Calculated properties

Task: estimate the r²SCAN result for diffusion of interstitial He in palladium silicide (P-62m, #189) (highest TS for 2D diffusion in the (001) plane, He coordination: 3 Pd).
Answer: vibrational quantum of He for the lower of two modes orthogonal to the reaction coordinate (rigid host) 71 meV and ħω of He (stiffer of two modes perpendicular to the path, fixed host) 99 meV

Task: estimate the r²SCAN result for He migration by the interstitial mechanism in MoN (Pnma) (at the highest saddle for diffusion in three dimensions, He next to 2 N and 2 Mo).
Answer: vibrational quantum of He for the lower of two modes orthogonal to the reaction coordinate (rigid host) 124 meV and ħω of He (stiffer of two modes perpendicular to the path, fixed host) 142 meV

Q: What does r²SCAN give for diffusion of interstitial He in cobalt disilicide (Fm-3m, #225) (via kick-out of Co by He, at the rate-limiting saddle point for 3D diffusion, He coordinated by 8 Si and 6 Co, host Co off-lattice)?
A: The He LVM energy (lowest of 3 modes, fixed host) is 78 meV, the energy quantum of the second-highest of the three localised helium vibrations with the host held fixed is 88 meV and the vibrational quantum hν of He in a rigid host (stiffest of three modes) is 90 meV.